Simulation summary

Nb2MoN3 (niobium molybdenum nitride) [#187], neutral Nb-on-Mo antisite defect, 24-atom supercell | LDA | near-Fermi-level density of states (DOS, window half-width ≈ 0.4 eV): 0.239 states/eV per atom
Y-Ti-Ga compound YTi2Ga4 [#139], neutral H in an interstitial position, 28-atom supercell | LDA | near-Fermi-level density of states (DOS, window half-width ≈ 0.4 eV): 0.709 states/eV per atom
MoTe2 (molybdenum telluride), Bi at the Mo position in a sheet, Bi doping level: 25% | LDA | near-Fermi-level density of states (DOS, window half-width ≈ 0.4 eV): 0.439 states/eV per atom
1T-TaS2, Sc at the Ta position, Sc doping level: 25% | r2SCAN | near-Fermi-level density of states (DOS, window half-width ≈ 0.4 eV): 0.327 states/eV per atom
MgAg [P3m1], neutral Mg vacancy (site 6 of 6), 48-atom cell | PBE (remark: doubtful) | near-Fermi-level density of states (DOS, window half-width ≈ 0.4 eV): 0.279 states/eV per atom
TiNbAl6 [C2/m], Ga substituting for Al (next to 8 Al, 1 Nb and 3 Ti), 1 in 18 | PBE | near-Fermi-level density of states (DOS, window half-width ≈ 0.4 eV): 0.317 states/eV per atom
PdSeS [#14], neutral Se-on-S antisite defect, 24-atom supercell | RPBE | near-Fermi-level density of states (DOS, window half-width ≈ 0.4 eV): 0.220 states/eV per atom
delta3-MoN | revTPSS | near-Fermi-level density of states (DOS, window half-width ≈ 0.4 eV): 0.395 states/eV per atom
TaWSe4 [P-6m2], under +0.5% of biaxial strain in the (0001) plane | PBEsol | near-Fermi-level density of states (DOS, window half-width ≈ 0.4 eV): 0.364 states/eV per atom
Heusler LuAu2In, Ga at the In position, 1 out of 8 | WC | near-Fermi-level density of states (DOS, window half-width ≈ 0.4 eV): 0.372 states/eV per atom
CuZr2Sb3 (copper zirconium antimonide) [#115], Si at the Sb position (5-fold site), Si doping level: 16.7% | SCAN | near-Fermi-level density of states (DOS, window half-width ≈ 0.4 eV): 0.526 states/eV per atom
HfTi4VN6 (hafnium titanium vanadium nitride) [#156], O at the N position (site 2 of 6), O doping level: 16.7% | PBEsol | near-Fermi-level density of states (DOS, window half-width ≈ 0.4 eV): 0.471 states/eV per atom
Ni-Pt compound NiPt7 [#123], two widely spaced dopants | vdW-DF | near-Fermi-level density of states (DOS, window half-width ≈ 0.4 eV): 1.577 states/eV per atom | spin polarization ratio near the Fermi energy: -14.63 % | total magnetic moment per cell: 3.065 μB | largest atomic spin magnetic moment: 0.696 μB
In3PSb2 [#156] | PBEsol | near-Fermi-level density of states (DOS, window half-width ≈ 0.4 eV): 0.068 states/eV per atom | VRH shear modulus G: 22.13 GPa | Young's modulus (Voigt–Reuss–Hill average): 57.57 GPa | C11: 80.42 GPa | C12: 33.39 GPa | C13: 28.69 GPa
Pd, substitutional In atom, 1 out of 27 | LDA (VWN) | near-Fermi-level density of states (DOS, window half-width ≈ 0.4 eV): 1.571 states/eV per atom
TaPbS2 (tantalum lead sulfide) [#194] | r2SCAN | near-Fermi-level density of states (DOS, window half-width ≈ 0.4 eV): 0.313 states/eV per atom
YLuB4C4 [#83] | r2SCAN+rVV10 | near-Fermi-level density of states (DOS, window half-width ≈ 0.4 eV): 0.159 states/eV per atom
cubic ZrC, Y at the Zr position, 1 out of 16 | LDA | near-Fermi-level density of states (DOS, window half-width ≈ 0.4 eV): 0.167 states/eV per atom
In2GaAs2Sb [P3m1] | PW91 | near-Fermi-level density of states (DOS, window half-width ≈ 0.4 eV): 0.075 states/eV per atom
PtHg2GaPb2 [R-3m], Ir substituting for Pt, 1 in 4 | PBE | near-Fermi-level density of states (DOS, window half-width ≈ 0.4 eV): 0.394 states/eV per atom
ordered Hf0.5Ti0.5Si [#11], neutral Ti-site vacancy, 32-atom supercell | optB88-vdW | near-Fermi-level density of states (DOS, window half-width ≈ 0.4 eV): 0.448 states/eV per atom
ScTaC2 (scandium tantalum carbide) [#194] | PBEsol | near-Fermi-level density of states (DOS, window half-width ≈ 0.4 eV): 0.198 states/eV per atom
A15 Nb3Au, Li at the Au position, 1 out of 8 | r2SCAN | near-Fermi-level density of states (DOS, window half-width ≈ 0.4 eV): 1.079 states/eV per atom
WSi3C4 [#215] | PBE | near-Fermi-level density of states (DOS, window half-width ≈ 0.4 eV): 0.513 states/eV per atom | highest Γ-point phonon frequency of the simulation cell: 807.7 cm-1 | ΔE_mix vs. F-43m SiC and F-43m WC: 317.4 meV per atom